Calculated properties

We ran HISS+SOC on Ru3WNi2Cu2Al8 (No. 69) (remark: doubtful: it includes the strain energy of another functional's geometry) and found that its ΔH_mix relative to Ru2NiCuAl4 (Pmmm) and W2NiCuAl4 (Pmmm) is 100.3 meV per atom.